First-principles data

Calculations on the (11-20) ordered In0.4Al0.6P surface (space group R3m, #160) (film thickness 8.0 Å) with PBEsol+D3(BJ) yield an ionization potential (IP) of 5.58 eV.
Calculations on a 2D sheet of GeBiSbTe4 with LAK yield an ionization potential (IP) of 4.95 eV.
With r2SCAN, we obtain for the (100) Cs2GeF2Cl4 surface (space group I4/mmm, #139) (film thickness 3.5 Å) an ionization potential (IP) of 6.72 eV.
Calculations on the (100) surface of Ga2O3 (space group Pbcn) (3.7 Å film) with HSE06 yield an ionization potential (IP) of 7.57 eV.
Calculations on the (010) MgPb2SnSe4 surface (space group C2/m, #12) (film thickness 8.3 Å) with HSE12 yield an ionization potential (IP) of 5.08 eV.
Calculations on a sheet of HfSnSe4 (space group P21/m) (2 layers) with LDA yield an ionization potential (IP) of 6.00 eV.
Calculations on the (010) BaN6 surface (space group P21/m, #11) (film thickness 6.5 Å) with PBEsol yield an ionization potential (IP) of 5.20 eV.
With PBEsol, we obtain for the (100) MgAg2SiS4 surface (space group I-42m, #121) (film thickness 5.5 Å) an ionization potential (IP) of 5.74 eV.
Calculations on the (010) InAlBP3 surface (space group Imm2, #44) (film thickness 7.4 Å) with r2SCAN yield an ionization potential (IP) of 4.88 eV.
With r2SCAN, we obtain for the (010) surface of Sn2BiSbTe5 (space group Cm) (6.2 Å film) an ionization potential (IP) of 4.64 eV.
With mBEEF, we obtain for the (010) Tl2PdClBr3 surface (space group Amm2, #38) (film thickness 15.2 Å) an ionization potential (IP) of 5.66 eV.
Calculations on the (11-20) ordered MgSe0.5Te0.5 surface (space group R3m, #160) (film thickness 19.7 Å) with LDA yield an ionization potential (IP) of 5.84 eV.
With EV93, we obtain for the (001) RbZnI3 surface (space group C2/m, #12) (film thickness 11.7 Å) an ionization potential (IP) of 5.70 eV.
Calculations on a sheet of Sn2SSe (space group Pmc21) (4 layers) with rev-vdW-DF2 (remark: doubtful) yield an ionization potential (IP) of 4.62 eV.
Calculations on the (110) Li2O surface (space group P42/mnm, #136) (film thickness 12.1 Å) with HSE06 yield an ionization potential (IP) of 4.02 eV.
Calculations on a (100) thin film of TlCu3Se2 (~14 Å thick) with HSE12s yield an ionization potential (IP) of 4.44 eV.